| formula | symmetry | functional | average of the 12 shortest interatomic distances from the Hf site [Å] |
|---|---|---|---|
| HfMnAu₆ | C2/m | r2SCAN | 2.920 |